Simulation summary

We ran r2SCAN+rVV10 and r2SCAN on Ca₂SnTe₃ (Immm) and found that its average LO phonon energy is 17 meV. When Lu₁₁Y₅O₂₄ (C2) is calculated with r2SCAN, the average LO phonon energy is 71 meV. When Ba2SnTe2S2 (P21/m) is calculated with r2SCAN+rVV10 and r2SCAN, the average LO phonon energy is 17 meV. When CsIO₃ (Pmn2₁) is calculated with r2SCAN, the average LO phonon energy is 29 meV. When K₂GeSe₃ (P1̄) is calculated with r2SCAN+rVV10 and r2SCAN, the average LO phonon energy is 20 meV. When YBi₂O₄Cl (P4/mmm) is calculated with r2SCAN, the average LO phonon energy is 48 meV. We ran r2SCAN on Mg₂ZnMoN₄ (I4̄2m) and found that its average LO phonon energy is 77 meV. When Sr4Se3S (R-3m) is calculated with r2SCAN+rVV10 and r2SCAN, the average LO phonon energy is 28 meV. We ran r2SCAN+rVV10 and r2SCAN on PtGeSe₃ (C2/m) and found that its average LO phonon energy is 27 meV. When Sb₂Te₂Se (R3m) is calculated with r2SCAN+rVV10 and r2SCAN, the average LO phonon energy is 16 meV. We ran r2SCAN on GaAl₃N₄ (Pm) and found that its average LO phonon energy is 106 meV. When Ba2Ag2Se3 (C2/m) is calculated with r2SCAN+rVV10 and r2SCAN, the average LO phonon energy is 20 meV. When Y3CuSiSe7 (P63) is calculated with r2SCAN, the average LO phonon energy is 25 meV. We ran r2SCAN on BaSr4O5 (C2/m) and found that its average LO phonon energy is 55 meV. When Zn(H₂PO₂)₂ (Pmma) is calculated with r2SCAN+rVV10 and r2SCAN, the average LO phonon energy is 50 meV. We ran r2SCAN on LiP (P21/c) and found that its average LO phonon energy is 40 meV. We ran r2SCAN on MgZrRhAl (F4̄3m) and found that its average LO phonon energy is 28 meV. We ran r2SCAN on SnGeO₄ (Cmmm) and found that its average LO phonon energy is 77 meV. When MgZnCo4S8 (F-43m) is calculated with r2SCAN, the average LO phonon energy is 32 meV. When Rb₂Pt₃S₄ (Fmmm) is calculated with r2SCAN+rVV10 and r2SCAN, the average LO phonon energy is 13 meV. We ran r2SCAN+rVV10 and r2SCAN on alpha-Hg₂MoO₄ and found that its average LO phonon energy is 41 meV. When AlSbO₃ (R3̄) is calculated with r2SCAN+rVV10 and r2SCAN, the average LO phonon energy is 84 meV. We ran r2SCAN on MgWO4 (P2/c) and found that its average LO phonon energy is 83 meV. When Ruddlesden–Popper Ba₃Hf₂S₇ (I4/mmm) is calculated with r2SCAN+rVV10 and r2SCAN, the average LO phonon energy is 34 meV.